{"formula": "Er2Rh9B6", "sg": "P6/mmm, no. 191", "xc": "r²SCAN", "incompressibility [GPa]": 222}